When NaTaO₃ perovskite ((111) epitaxial film at a biaxial misfit strain of 0%, P21/c phase) is calculated with r²SCAN+rVV10 (remark: not checked against measurements; functionals give different space groups), the average Na bond length is 2.514 Å, the shortest bond distance involving sodium is 2.362 Å, the effective number of neighbours coordinating sodium is 7.7, the maximum Na displacement from the ideal position is 0.16 Å, the average Ta bond length is 1.978 Å and the shortest bond distance involving tantalum is 1.976 Å.